GGA-PBEsol run on BaMg2Ag4 in I4/mmm, neutral Ba-site vacancy (V_Ba), 28-atom cell, from the pure elements finished: ΔE_f = 2.75 eV
GGA-PBEsol run on V3Mo4 in I4/mmm, (100) surface, 6.1 Å film finished: surface energy σ = 3.51 J/m2
r2SCAN-L run on Ba2Mg6Ge3 in P31m finished: electronic DOS in a window of about ±0.4 eV centered on the Fermi energy = 0.370 states/eV per atom
GGA-PBEsol run on CaMgScIn in F-43m, Cd at the Mg position (Cd_Mg), 1 in 8 finished: substitution energy = -0.50 eV
HSE run on Cu2SiS3(110) surface in Cmc21, 5.4 Å film finished: computed energy gap = 2.13 eV [measured: bulk Cu2SiS3 (phase not stated): band gap = 2.56 eV]
BEEF-vdW run on Y10Ga3Bi3 in P-62m, neutral Y-site vacancy (V_Y) (next to 2 Bi, 3 Ga and 10 Y), 32-atom cell finished: electronic DOS in a window of about ±0.4 eV centered on the Fermi energy = 0.906 states/eV per atom
r2SCAN+D4 run on InGa3P3As in Amm2, neutral P-on-In antisite, 32-atom cell, from the pure elements finished: ΔE_f = 2.67 eV
MEAM (force field) run on CoNi2(100) surface in C2/c, 8.0 Å film finished: surface energy σ = 1.65 J/m2
HISS+SOC run on CaIr2Sn2 in P4/nmm, (110) surface, 8.7 Å film finished: electronic DOS in a window of about ±0.2 eV centered on the Fermi energy = 0.365 states/eV per atom
r²SCAN run on ScIrO4(001) surface in P21/c, 10.5 Å film finished: average distance from each atom to its closest neighbor = 1.939 Å, film thickness t from the outermost nuclear positions = 9.604 Å, separation of the closest pair of atoms = 1.828 Å
HSE run on Ba4PtO6 in R-3c, In at the Pt position (In_Pt), 1 in 4 (remark: doubtful) finished: total spin magnetic moment of the cell = 1 μ_B
HSE run on RbSc5Te8 in C2/m, neutral Te-site vacancy (V_Te) (site 2 of 4), 28-atom cell (remark: doubtful: the moment doesn't fit the electron count, so bands are partly filled on this k-mesh) finished: computed widest gap in the density of states around E_F = 0.971 eV, computed occupied-unoccupied gap = 0.000 eV, total spin magnetic moment of the cell = 1 μ_B, maximum atom-resolved spin moment = 0.128 μ_B
r²SCAN run on ordered Ta0.625Nb0.375C in P4/mmm finished: electronic DOS in a window of about ±0.4 eV centered on the Fermi energy = 0.321 states/eV per atom
HISS+SOC run on Y2Sc5N7(001) surface in C2/m, 14.3 Å film finished: computed energy gap = 1.79 eV
MS-PBEl run on ZrSnSe4 in Cmc21, sheet, 1 layer finished: CBM depth below vacuum = 3.98 eV
mTASK run on La2Pt5Zn5 in Pmmm, Co substituting for Pt (next to 6 Zn), 1 in 10 finished: electronic DOS in a window of about ±0.4 eV centered on the Fermi energy = 0.432 states/eV per atom